Computed values

r2SCAN gives the Σ75 (7-51)[11-2] symmetric tilt grain boundary in rock-salt ZrN a shortest N-N distance of 2.84 Å, a shortest N-Zr distance of 2.04 Å and a shortest Zr-Zr distance of 3.06 Å.